Q: What does HSE12 give for the (001) facet of C4 Sc2 Ta3 (C2/m, no. 12) (d_slab = 20.6 Å)?
A: The average DOS within approximately ±0.2 eV of the Fermi level is 0.221 states/eV per atom.

Q: What does r2SCAN give for the (110) surface of Nb8Rh (I4/mmm) (13.7 Å film)?
A: The average DOS within approximately ±0.2 eV of the Fermi level is 0.871 states/eV per atom.

Q: What does vdW-DF3-opt2 give for Al2 Ta3 (P4/mbm, no. 127)?
A: The average DOS within approximately ±0.2 eV of the Fermi level is 0.324 states/eV per atom.

Q: What does HSE06 give for the (10-10) facet of Al3 Cu1 Ir2 Ru2 (R-3m, no. 166) (d_slab = 4.9 Å)?
A: The average DOS within approximately ±0.2 eV of the Fermi level is 0.653 states/eV per atom.

Q: What does r²SCAN+rVV10 give for a 2D slab of Co1 Fe1 Te4 (P2/m, no. 10) (layer count 1)?
A: The average DOS within approximately ±0.2 eV of the Fermi level is 0.443 states/eV per atom and the largest on-site spin moment is 2.366 μB.

Task: estimate the r²SCAN+SOC result for the (110) facet of FeB-type zirconium monosilicide (d_slab = 6.6 Å).
Answer: average DOS within approximately ±0.2 eV of the Fermi level 0.413 states/eV per atom

Task: estimate the vdW-DF3-opt2 result for Rh3 V2 (Immm, no. 71).
Answer: average DOS within approximately ±0.2 eV of the Fermi level 1.048 states/eV per atom

Task: estimate the HSE06 result for the (010) facet of Co6 Fe1 Mn5 (Cmmm, no. 65) (d_slab = 6.0 Å).
Answer: average DOS within approximately ±0.2 eV of the Fermi level 0.177 states/eV per atom, spin polarisation of the electronic states near the Fermi level 44.99 % and largest on-site spin moment 3.913 μB

Q: What does r²SCAN+rVV10 give for a sheet of GeSbTe3 (R3m) (1 layer) (remark: doubtful)?
A: The average DOS within approximately ±0.2 eV of the Fermi level is 0.425 states/eV per atom.

Task: estimate the HSE12s result for the (100) facet of Bi2 Ga1 (I4/mmm, no. 139) (d_slab = 9.3 Å).
Answer: average DOS within approximately ±0.2 eV of the Fermi level 0.410 states/eV per atom

Task: estimate the r2SCAN result for the (100) surface of HfNb5C4 (C2/m) (13.2 Å film).
Answer: average DOS within approximately ±0.2 eV of the Fermi level 0.528 states/eV per atom

Q: What does LDA give for the (10-10) surface of WPt3 (P63/mmc) (9.5 Å film)?
A: The average DOS within approximately ±0.2 eV of the Fermi level is 0.716 states/eV per atom.

Q: What does PBEsol give for the (11-20) facet of Al1 Sr1 (R-3m, no. 166) (d_slab = 8.9 Å)?
A: The average DOS within approximately ±0.2 eV of the Fermi level is 1.081 states/eV per atom.

Q: What does HISS give for a (110)-oriented film of Ir8 Mg1 (approximately 12 Å thick, {100} in cubic notation, with ruthenium replacing the outermost iridium)?
A: The average DOS within approximately ±0.2 eV of the Fermi level is 0.663 states/eV per atom.

Task: estimate the BEEF-vdW result for the (001) surface of Cu2ZrTe3 (C2/m) (7.1 Å film).
Answer: average DOS within approximately ±0.2 eV of the Fermi level 0.123 states/eV per atom

Task: estimate the r²SCAN+SOC result for the (110) surface of Mo5Ag (C2/m) (7.7 Å film).
Answer: average DOS within approximately ±0.2 eV of the Fermi level 0.810 states/eV per atom

Q: What does r²SCAN+rVV10 give for D1a WNi4?
A: The average DOS within approximately ±0.2 eV of the Fermi level is 0.867 states/eV per atom.

Q: What does PBEsol give for Sn1 Zr8 (I4/mmm, no. 139)?
A: The average DOS within approximately ±0.2 eV of the Fermi level is 0.986 states/eV per atom, the Voigt–Reuss–Hill shear modulus is 38.61 GPa, the aggregate Young's modulus Y (VRH) is 103.0 GPa, the elastic stiffness c11 is 151.8 GPa, the elastic stiffness c12 is 76.97 GPa and the elastic stiffness c13 is 87.77 GPa.

Task: estimate the SOGGA result for the (10-10) facet of Co1 Ga1 Y1 (P-62m, no. 189) (d_slab = 6.0 Å).
Answer: average DOS within approximately ±0.2 eV of the Fermi level 0.712 states/eV per atom

Q: What does HSE06 give for the (10-10) facet of Ag6 La1 Sr2 (P6/mmm, no. 191) (d_slab = 14.2 Å)?
A: The average DOS within approximately ±0.2 eV of the Fermi level is 0.440 states/eV per atom.

Q: What does PBEsol+SOC give for Al4 Co1 Cu2 (Cm, no. 8)?
A: The average DOS within approximately ±0.2 eV of the Fermi level is 0.362 states/eV per atom.

Task: estimate the LDA result for the (010) facet of Ga1 In4 Se2 Te3 (R3m, no. 160) (d_slab = 4.2 Å) (remark: doubtful).
Answer: average DOS within approximately ±0.2 eV of the Fermi level 0.062 states/eV per atom

Task: estimate the vdW-DF2 result for the (0001) facet of Al1 Au1 (P63/mcm, no. 193) (d_slab = 7.1 Å) (remark: doubtful).
Answer: average DOS within approximately ±0.2 eV of the Fermi level 0.374 states/eV per atom

Task: estimate the r2SCAN result for Co2 Sc1 Ti1 (P4/mmm, no. 123) (remark: doubtful).
Answer: average DOS within approximately ±0.2 eV of the Fermi level 0.365 states/eV per atom, Fermi velocity averaged over the Fermi surface 5.097 10⁵ m/s, spin polarisation of the electronic states near the Fermi level 62.27 % and largest on-site spin moment 1.248 μB

Q: What does r2SCAN give for C2 Ge1 S1 Zr4 (P-6m2, no. 187)?
A: The average DOS within approximately ±0.2 eV of the Fermi level is 0.360 states/eV per atom.

Task: estimate the HSE12s result for a (110)-oriented film of Al4 Ni3 Ru2 Ti1 (around 8 angstroms thick, outermost aluminum swapped out for platinum).
Answer: average DOS within approximately ±0.2 eV of the Fermi level 0.481 states/eV per atom

Q: What does rMS-RPBEl give for the (100) facet of Au1 Ba1 (Pnma, no. 62) (d_slab = 12.4 Å)?
A: The average DOS within approximately ±0.2 eV of the Fermi level is 0.773 states/eV per atom.

Q: What does LDA give for Rh4Co (C2/m)?
A: The average DOS within approximately ±0.2 eV of the Fermi level is 1.422 states/eV per atom, the spin polarisation of the electronic states near the Fermi level is -1.84 % and the largest on-site spin moment is 1.520 μB.

Q: What does HSE06 give for a (10-11)-oriented film of Ta1 Ti2 (around 9 angstroms thick, outermost titanium swapped out for hafnium)?
A: The average DOS within approximately ±0.2 eV of the Fermi level is 1.014 states/eV per atom.

Task: estimate the optPBE-vdW result for the (100) facet of Ir1 La1 Sn3 (I4mm, no. 107) (d_slab = 7.1 Å).
Answer: average DOS within approximately ±0.2 eV of the Fermi level 0.512 states/eV per atom

Task: estimate the BLYP result for the (110) facet of Ni1 Ru1 Sc1 Zn1 (F-43m, no. 216) (d_slab = 8.6 Å).
Answer: average DOS within approximately ±0.2 eV of the Fermi level 0.731 states/eV per atom

Q: What does HISS give for a (10-10)-oriented film of Ga2 La1 Pd2 Sc1 (around 12 angstroms thick, outermost gallium swapped out for indium)?
A: The average DOS within approximately ±0.2 eV of the Fermi level is 0.500 states/eV per atom.